crystal & space group & case & method & remark & result & experimental value \\
\hline
gas-phase reaction Fe(iPr-amd)3 + H2O → Fe(OH)(iPr-amd)2 + HiPr-amd & - & iPr-amd: N,N'-diisopropylacetamidinato & transition-state theory on ωB97M-V//PBE0-D3(BJ) & not checked against measurements; a ground state's spin is unsure; the barrier from the reactants' complex may be much higher & log10 of the reaction frequency per molecule (s⁻¹) in 100 Pa of co-reactant at 200 °C -3.8; log10 of the reaction frequency per molecule (s⁻¹) in 100 Pa of co-reactant at 300 °C -2.9; log10 of the reaction frequency per molecule (s⁻¹) in 100 Pa of co-reactant at 400 °C -2.3 & - \\
SiH2(NMe2)2 adsorbed on bare Ir(111) & - & coverage 0.98 per nm², intact & r2SCAN+rVV10 & at best metastable, as a reacted form is lower in r2SCAN+rVV10 & d$_{min}$(H_ads-Ir_surf) 2.11 Å; largest Δd(C-H) on adsorption 0.036 Å; largest Δd(Si-N) on adsorption 0.020 Å; largest Δd(C-N) on adsorption -0.018 Å & - \\
monoclinic HfO$_2$, space group P21/c, doped with chromium (18.8% of cation sites) and containing 4.69% compensating oxygen vacancies & - & stress-free, one quasi-random Hf26Cr6O61 cell & r2SCAN+rVV10 & - & crystallographic density 9.149 g cm⁻³; effective IR-active phonon frequency 349 cm-1 & - \\
Si(100)-(2×1), with one F on each dimer atom & - & surface Si atom (bonded to F and 3 Si, and to N of the adsorbate; 1.3 Å below the adsorbate-free surface's top heavy atom) beside intact adsorbed N2H4, coverage 0.85 per nm² & PBEsol ΔSCF on r2SCAN+rVV10 geometries & - & E$_B$(Si 2p3/2) (adsorbate-free surface E$_{vac}$ = 0, calibrated to one experimental line) 106.86 eV; XPS chemical shift of Si 2p3/2 from the substrate component 1.22 eV & - \\
the gas-phase dissociation RhI2 → RhI + I & - & - & B2GP-PLYP-D3(BJ)//ωB97X-D3(BJ) & not checked against measurements; a ground state's spin is unsure & bond dissociation energy D_0 1.85 eV & - \\
Ti(cyclo[CCHCHCHCHCH])(C6H6) adsorbed on Si-terminated C54-TiSi2(111) precovered with 15.4 Si per nm² & - & 1.82 nm² cell & r2SCAN+rVV10//rev-vdW-DF2 & the same calculation in rev-vdW-DF2 missed its lab check on clean surfaces; the surface itself rearranges; the layer rearranges into a lower form than its reference; the layer is metastable; it binds differently on the clean surface & ΔE$_{ads}$ relative to the clean surface (positive = weaker adsorption) -1.06 eV & - \\
4H-SiC (000-1) surface with the remaining sites H-covered & - & reaction C2H2(g) → C2H2* (addition to dangling bonds; one C atom bonds to the bare site) at a bare C atom, a neighbouring C bears H, 0.98 nm² cell & HSE06-D3(BJ)//r2SCAN+rVV10 & not checked against measurements & pre-reaction adsorption energy, negative when bound -0.28 eV; reaction energy ΔE, separated reactants → product -1.50 eV & - \\
C6* (chain) → CCCC* + C2* on Al/Ni-terminated NiAl(110) & - & chain-C6: a chain of bare carbon atoms & r2SCAN+rVV10//rev-vdW-DF2 & not checked against measurements & Δ$_r$E for separately adsorbed species -0.03 eV & - \\
amorphous mixed oxide of indium, gallium and zinc in the atomic proportions 2:1:2 & - & Ga atom (bonded to 6 O; 3.96 Å from the defect) at an O vacancy (charge 0; the missing O was bonded to 1 In and 2 Ga; nearest metals Ga at 1.2 Å, In at 1.9 Å, Ga at 2.1 Å, Ga at 3.3 Å and Zn at 3.4 Å) & HSE06 on r2SCAN geometries & such values missed their lab check; a learned potential made the glass; it may ionize in a larger cell & ⁷¹Ga quadrupolar coupling constant C_Q 12.7 MHz & - \\
reaction Ru(dmpd)* → Ru(CH3C(CH2)CC(CH2)CH3)* + H* on Ru(10-11) & - & dmpd: 2,4-dimethylpentadienyl & rev-vdW-DF2 & this method puts whole depositions too far uphill & Δ$_r$E for separately adsorbed species -0.23 eV & - \\
monoclinic HfZrO$_4$ (HZO) & No. 7 & substitutional C impurity at the O site, polar orthorhombic phase, Hf and Zr in alternate (001) planes, charge +3, spin 1/2, on the O site with 2 Hf and 2 Zr at a mean 2.19 Å, about C1 symmetry, nucleus: Zr with 6 O at 2.06 to 2.19 Å and 1 C at 2.32 Å, 2.32 Å from the atom with the most spin & PBEsol on HSE06 geometries & the isotropic part is numerically unsure by about 3 MHz; the isotropic part lacks core polarization & ⁹¹Zr isotropic hyperfine coupling constant -1.96 MHz & - \\
amorphous SiO$_2$ with an areal OH density of 4.1 groups/nm² & - & reaction O-H* + AlCl3 → O-AlCl2* + HCl (first ligand exchange), 1.45 nm² cell & transition-state theory on rev-vdW-DF2//r2SCAN+rVV10 & r2SCAN+rVV10 missed its lab check on barriers; a lower path may exist; one patch of a glass that a learned potential made; the products lie above the transition state & base-10 logarithm of the rate constant (s⁻¹) at 100 °C, with the adsorbed state as the initial state 4.5; base-10 logarithm of the rate constant (s⁻¹) at 200 °C, with the adsorbed state as the initial state 6.0; base-10 logarithm of the rate constant (s⁻¹) at 300 °C, with the adsorbed state as the initial state 7.0; base-10 logarithm of the rate constant (s⁻¹) at 400 °C, with the adsorbed state as the initial state 7.7 & - \\
Lu-substituted AlN in the layered hexagonal phase, kept flat, with Lu at 16.7% cation-site occupancy & - & clamped to the wurtzite phase's (0001) plane at +3% biaxial strain, one quasi-random Al40Lu8N48 cell & r2SCAN+rVV10 & not checked against measurements & total energy difference with respect to the wurtzite-phase film 192.1 meV per formula unit & - \\
amorphous In$_2$O$_3$ & - & O atom (bonded to 3 In; 3.27 Å from the defect) at an O vacancy (charge 0; the missing O was bonded to 4 In; nearest metals In at 1.8 Å, In at 2.2 Å, In at 2.9 Å, In at 3.0 Å and In at 3.1 Å) & r2SCAN meta-GGA & such values missed their lab check; a learned potential made the glass; it may ionize in a larger cell; includes a lasting rearrangement of the glass & C_Q (e²qQ/h) of ¹⁷O 5.43 MHz; quadrupolar asymmetry 0.65 & - \\
the aqueous oxidation of the Ge-Ge bond of Ge(SiH3)2(OH)-GeH3 (a cluster model of SiGe) by peracetic acid & - & 3 further explicit waters, etchant at 1 mol/L, one-step oxidation & B3LYP-D4/C-PCM & this method missed its lab check; B3LYP-D4 and ωB97M-V disagree, so the saddle may be misplaced; ωB97M-V's barriers for Ge and SiGe are far above those from measured etch rates & free energy rise between the two structures that determine the ωB97M-V barrier (25 °C) 100.2 kJ/mol & - \\
indium zinc oxide (amorphous, 1 In per 3 Zn) & - & O atom (neighbours Zn at 1.90 Å (which has 4 O), Zn at 2.04 Å (4 O), In at 2.14 Å (5 O), In at 2.19 Å (6 O)), defect-free, quenched sample 2, 1 eV broadening, energy scale calibrated to ZnO's measured peak & LAK with a full core hole on r2SCAN geometries & such values missed their lab check; a learned potential made the glass & leading-edge position of the O K-edge XAS at σ$_{abs}$ = 0.25 Mb 531.82 eV; normalized first moment of the O K-edge XAS spectrum over 528–548 eV 538.55 eV; position of the 1st of 4 absorption peaks at the O K edge 534.1 eV; O K-edge absorption peak energy (2nd of 4 peaks) 538.4 eV; energy of the 3rd of 4 peaks in the O K-edge XAS spectrum 542.8 eV; energy of the 4th of 4 peaks in the oxygen K-edge X-ray absorption spectrum 546.6 eV & - \\
gaseous NiO & - & name: nickel monoxide & ωB97M-V//ωB97X-D3(BJ) & the singlet is spin-contaminated, so the true gap is probably about twice this & S–T gap E$_{singlet}$ − E$_{triplet}$ (without ZPVE) 0.43 eV & - \\
amorphous mixed oxide of indium, gallium and zinc in the atomic proportions 1:1:4 & - & Ga atom (neighbours O at 1.80, 1.82, 1.85 and 1.94 Å; nearest metal Zn at 2.67 Å; 3.08 Å from the defect) at an O vacancy (charge +2; the missing O was bonded to 2 Ga and 1 Zn; nearest metals Zn at 2.6 Å, Ga at 3.0 Å, Zn at 3.1 Å, Ga at 3.1 Å and In at 3.1 Å) & r2SCAN meta-GGA & not checked against measurements; a learned potential made the glass; includes a lasting rearrangement of the glass; without the cell's charged background, about 0.2 eV higher per unit of positive charge; with the core hole its sign may differ & initial-state Ga 1s core-level binding energy shift relative to the Ga average in the defect-free film 0.18 eV; initial-state chemical shift of the Ga 1s XPS binding energy from the same atom's defect-free value 0.24 eV & - \\
the reaction CH3NCH2* → CH2NCH2* + H* on Al/Co-terminated CoAl(110) & - & - & harmonic transition-state theory on RPBE//rev-vdW-DF2 & - & log10 of the forward rate coefficient in s⁻¹ at 200 °C 5.0; log10 of the forward rate coefficient in s⁻¹ at 300 °C 6.4; log10 of the forward rate coefficient in s⁻¹ at 400 °C 7.5; log10 of the reverse rate coefficient in s⁻¹ per surface site at 300 °C, for unit coverages of the reacting species 5.8; log10 of the probability of reaction per surface impingement from the gas at 300 °C -3.6 & - \\
the aqueous cleavage of the Si-N bond of SiF3-N(SiH3)2 (a cluster model of silicon nitride) by NH2O⁻ & - & 3 further explicit waters, etchant at 1 mol/L, associative path & PBE0-D3(BJ)/SMD//B3LYP-D4 & this method missed its lab check; rough, as its top isn't a saddle; ωB97M-V's Si-N barriers are far below those from measured etch rates & activation free energy at 25 °C (largest rise from the reactants or any earlier minimum) 288.1 kJ/mol; log10 k (Eyring, per bond, k in s⁻¹, 25 °C, 1 M etchant) -37.7 & - \\
SiH$_2$Cl(a) → SiH$_2$(a) + Cl(a) on the Ni(111) facet & - & - & RPBE//rev-vdW-DF2 & not checked against measurements & Δ$_r$E for separately adsorbed species -0.02 eV & - \\
wet-etch step in which aqueous OH⁻ breaks the Si-O bond of SiH$_2$(OSiH$_3$)-OSiH$_3$ (a cluster representing HSQ) & - & 3 further explicit waters, etchant at 1 mol/L, associative path & LC-ωPBE-D3(BJ)/SMD//B3LYP-D4 & this method missed its lab check; the change with temperature is unreliable & log10 k (Eyring, per bond, k in s⁻¹, 80 °C, 1 M etchant) 4.8 & - \\
gas-phase electron-impact dissociative ionization CH3CHFCH3 + e⁻ → CH3CHFCH2⁺ (rearranged) + H + 2e⁻ & - & parent molecule: 2-fluoropropane & r2SCAN-D4//ωB97X-D3(BJ) & - & thermodynamic threshold energy at 0 K 11.00 eV & - \\
restructured bare (001) surface of monoclinic HfO$_2$ following uptake of 0.9 HBr per nm² & - & 1.05 nm² cell & r2SCAN+rVV10 & from a provisional projection & mean H-O ICOHP for added hydrogen bonded to 1 O -9.25 eV; ICOBI_avg (H–O) for added H with 1 H–O bonds 0.79 & - \\
antiphase boundary on (1 1 0) with displacement vector 1/2[1 -1 0] in L12 Al3Lu & - & - & r2SCAN meta-GGA & - & excess volume per unit area 0.20 Å; minimum Al-Al distance 2.84 Å; d$_{min}$(Al-Lu) 2.89 Å; minimum Lu-Lu distance 3.23 Å & - \\
reaction SiCl$_3$(NCO)(g) + e⁻ → SiCl$_2$(NCO)(g) + Cl⁻(g) & - & - & CCSD(T)//ωB97X-D3(BJ) & not checked against measurements & thermodynamic threshold energy at 0 K 1.25 eV & - \\
amorphous InGaZnO$_4$ generated with a cooling rate of 270 K/ps & - & In atom (bonded to 5 O at 2.09 to 2.19 Å), defect-free, quenched sample 7 & LAK on r2SCAN geometries & such values missed their lab check, which had only other elements; a learned potential made the glass & ¹¹⁵In NQCC (C_Q) 215 MHz & - \\
decomposition SiF$_3$CH$_3$* → SiF$_2$CH$_3$* + F* over Ni-terminated δ-Ni$_2$Si(100), indexed with b < a < c & - & - & harmonic transition-state theory on optB88-vdW//rev-vdW-DF2 & the same calculation in rev-vdW-DF2 missed its lab check on barriers; the saddle is mainly another motion than the bond's breaking & log10 of the forward rate coefficient in s⁻¹ at 200 °C 0.6; log10 of the forward rate coefficient in s⁻¹ at 300 °C 2.6; log10 of the forward rate coefficient in s⁻¹ at 400 °C 4.1; log10 of the reverse rate coefficient in s⁻¹ per surface site at 300 °C, for unit coverages of the reacting species 4.6; log10 of the probability of reaction per surface impingement from the gas at 300 °C -9.0 & - \\
Mg3Pd & P63cm & r2SCAN structure & HSE06 hybrid DFT & - & mean Fermi velocity v$_F$ 8.74 ×10⁵ m/s & - \\
La–Al co-doped polar o-phase HfO$_2$ (Pca2_1) with La on 3.12% and Al on 3.12% of cation sites, compensated by vacancies on 1.56% of O sites & - & stress-free, one quasi-random Hf30LaAlO63 cell, uniform polarization reversal with the polar and spacer layers swapping roles & r2SCAN meta-GGA & the same calculation in r2SCAN+rVV10 missed its lab check; another path to the same state is lower; real films switch at far lower fields & intrinsic coercive field from the maximum slope of the switching path, forward 11.0 MV/cm; intrinsic coercive field from the maximum slope of the switching path, backward 10.8 MV/cm & - \\
hydroxyl-terminated anatase TiO$_2$(001) (4.7 μ1-OH nm⁻²) after HCl adsorption at 6.2 nm⁻² & - & 1.28 nm² cell & r2SCAN+rVV10 & from a provisional projection & mean Cl-Ti ICOHP for added chlorine bonded to 1 Ti -2.74 eV; ICOBI_avg (Cl–Ti) for added Cl with 1 Cl–Ti bonds 0.50 & - \\
cubic Pb (lead) & No. 225 & - & r2SCAN meta-GGA & the lattice has imaginary phonons at 295 K in one or more functionals & length of lattice vector a 4.9944 Å & a = 4.95 Å (fcc (A1), 293 K, 99.99% purity, X-ray diffraction) \\